Computed values

With r²SCAN, we obtain for Sc$_{3}$PdAl$_{3}$Si$_{2}$ (space group P-62m, No. 189) an interband ε2 (3 eV) of 15 and an interband ε2 (5 eV) of 9.2.
With r²SCAN, we obtain for La$_{3}$RuAg$_{2}$ (space group P2/m, No. 10) an interband ε2 (3 eV) of 11 and an interband ε2 (5 eV) of 6.4.